First-principles data

r2SCAN gives TbCoSi2 in Cmcm a resistivity at 300 K (a) of 22 μΩ cm, a resistivity at 300 K (b) of 80 μΩ cm and a resistivity at 300 K (c) of 16 μΩ cm.
r2SCAN+SOC gives negative charge carriers (e⁻) in Cu2MgSe3SiTe in Cm, monoclinic a highest power factor over relaxation time (300 K) of 3.6 ×10¹⁰ W/(m K² s), a highest power factor over relaxation time (600 K) of 14 ×10¹⁰ W/(m K² s) and a highest power factor over relaxation time (900 K) of 28 ×10¹⁰ W/(m K² s).
HSE06+SOC predicts that electrons in Li4Be3(PO4)3Cl in P-43n has a highest power factor over relaxation time (300 K) of 3.0 ×10¹⁰ W/(m K² s), a highest power factor over relaxation time (600 K) of 8.7 ×10¹⁰ W/(m K² s) and a highest power factor over relaxation time (900 K) of 16 ×10¹⁰ W/(m K² s).
r2SCAN predicts that AlIn2N3 in Cmc21, orthorhombic (T/K = 300) has a lattice thermal conductivity within one 100 nm grain (a) of 11 W/(m K), a lattice thermal conductivity within one 100 nm grain (b) of 14 W/(m K) and a lattice thermal conductivity within one 100 nm grain (c) of 17 W/(m K).
HSE06+SOC gives electrons in BiScO3 in Pnma a Seebeck coefficient at 300 K (doping 1e+18 per cm³) of -629 μV/K, a Seebeck coefficient at 300 K (doping 1e+19 per cm³) of -433 μV/K, a Seebeck coefficient at 300 K (doping 1e+20 per cm³) of -253 μV/K and a Seebeck coefficient at 300 K (doping 1e+21 per cm³) of -106 μV/K.
r2SCAN+rVV10 predicts that NiMnS4 in C2/m (at 600 K) has a median free path (heat carriers) of 34 nm, a median speed (heat carriers) of 3.2 km/s and a median lifetime (heat carriers) of 9.3 ps.
r2SCAN+U predicts that BaO8V3 in P-1, triclinic (T/K = 600) has a lattice thermal conductivity within one 100 nm grain (a) of 1.8 W/(m K), a lattice thermal conductivity within one 100 nm grain (b) of 1.7 W/(m K) and a lattice thermal conductivity within one 100 nm grain (c) of 1.1 W/(m K).
r2SCAN predicts that B2O4Sr in P21/c, monoclinic has an energy above hull of 0.0 meV/atom, a cohesive energy of 6.57 eV/atom and a density of 4.08 g/cm³.
HSE06+SOC gives negative charge carriers (e⁻) in Ba2Ga2MgP4 in C2/m, monoclinic a Seebeck coefficient at 600 K (doping 1e+18 per cm³) of -619 μV/K, a Seebeck coefficient at 600 K (doping 1e+19 per cm³) of -422 μV/K, a Seebeck coefficient at 600 K (doping 1e+20 per cm³) of -229 μV/K and a Seebeck coefficient at 600 K (doping 1e+21 per cm³) of -45 μV/K.
r2SCAN gives La4O4Se3 in Amm2, orthorhombic (T/K = 600) a median speed (heat carriers along the best direction) of 1.7 km/s and a median lifetime (heat carriers along the best direction) of 3.7 ps.
HSE06+SOC gives holes in Cs2CO3 in Pnma (remark: The holes are so heavy that they may hop rather than move in bands, which the calculation assumes) a highest power factor over relaxation time (300 K) of 4.9 ×10¹⁰ W/(m K² s), a highest power factor over relaxation time (600 K) of 3.7 ×10¹⁰ W/(m K² s) and a highest power factor over relaxation time (900 K) of 2.7 ×10¹⁰ W/(m K² s).
PBEsol predicts that Ge4Ti5 in Pnma, orthorhombic has a plasma energy (a) of 1.6 eV, a plasma energy (b) of 1.5 eV and a plasma energy (c) of 1.8 eV.
r2SCAN gives Al2Ge2Sr in P-3m1, trigonal a compliances at 0 K (S11 + S12) of 6.58 1/TPa, a compliances at 0 K (S13) of -1.52 1/TPa and a compliances at 0 K (S33) of 9.72 1/TPa.
r2SCAN gives F4Pd in Fdd2, orthorhombic (T/K = 600) a lattice thermal conductivity of 1.9 W/(m K), an isotopically pure lattice thermal conductivity of 1.9 W/(m K), a lattice thermal conductivity in 100 nm grains of 1.6 W/(m K), a lattice thermal diffusivity of 0.61 mm²/s, an isochoric heat capacity of 3.11 MJ/(m³ K) and a heat capacity weighted anharmonic linewidth percent of frequency of 5.5.
r2SCAN+SOC predicts that negative charge carriers (e⁻) in pyrite-type P2Si (remark: The undoped crystal's own electrons and holes change the coefficient by 10 μV/K or more up to 10²¹ per cm³ at 300 K, up to 10²¹ at 600 K and up to 10²¹ at 900 K, and the second set's often at heavier doping and lower temperature too. Those values, of which some even have their sign reversed, hang on the overlap, and on giving electrons and holes the same relaxation time. r2SCAN can close a real gap. HSE06 gives these bands no gap) has a Seebeck coefficient at 900 K (doping 1e+18 per cm³) of 14 μV/K, a Seebeck coefficient at 900 K (doping 1e+19 per cm³) of 14 μV/K, a Seebeck coefficient at 900 K (doping 1e+20 per cm³) of 13 μV/K and a Seebeck coefficient at 900 K (doping 1e+21 per cm³) of -9 μV/K.
r2SCAN+U and HSE06 predicts that FeAl2SnO6 in P1 has a static dielectric constant of 12.0.